Calculations on bulk diffusion of Ag in Rh with r²SCAN (remark: this method missed its lab check) yield a migration barrier of the pair of substitutional Ag and a vacancy on Rh sites of 1.83 eV.